Calculated properties

## AuScGeO5 (#2)
r²SCAN results
volume: 13.1 Å³/atom